Simulation summary

At the Stillinger-Weber (force field) level, rhombohedral Hg7Se6Te (R3m, No. 160) (pressure: 1 GPa) shows a lowest zone-centre optic mode frequency (negative when imaginary) of 18.14 1/cm.